Calculated properties

Compound, Space group, Case, Theory, Remark, Result
MgY3C, Pm-3m, -, DFT-PBEsol, -, DOS near EF (about ±0.2 eV) 1.378 states/eV per atom; shear modulus (VRH average) 35.09 GPa; Hill Young's modulus EH 90.02 GPa; elastic stiffness c11 103.2 GPa; elastic stiffness c12 52.00 GPa; elastic stiffness c44 43.31 GPa
TaPd2Pt, P4/mmm, on the lattice of VPd2Pt, DFT (r2SCAN), -, DOS near EF (about ±0.2 eV) 1.272 states/eV per atom; Fermi-surface average of vF 2.506 10⁵ m/s
Hf2Mo, I4/mmm, on the lattice of Nb2Mo, hybrid DFT (HSE06), -, DOS near EF (about ±0.2 eV) 1.007 states/eV per atom; Fermi-surface average of vF 4.383 10⁵ m/s
Hf2TaSi6, C222, -, AM05, -, DOS near EF (about ±0.2 eV) 0.263 states/eV per atom
TaNb2HfC4, P3m1, -, hybrid DFT (HSE06), -, DOS near EF (about ±0.2 eV) 0.405 states/eV per atom
CaAgGa3, I-4m2, -, DFT-PBEsol, -, DOS near EF (about ±0.2 eV) 0.344 states/eV per atom; shear modulus (VRH average) 27.51 GPa; Hill Young's modulus EH 72.53 GPa; elastic stiffness c11 99.05 GPa; elastic stiffness c12 32.42 GPa; elastic stiffness c13 58.36 GPa
Ti2W2C3, C2/m, -, OFR2, -, DOS near EF (about ±0.2 eV) 0.347 states/eV per atom
TiRhPtAu, Pmmm, -, MS-B86bl, "doubtful: the average over energy may be far from the value at the Fermi level itself, and can even change the other way", DOS near EF (about ±0.2 eV) 0.282 states/eV per atom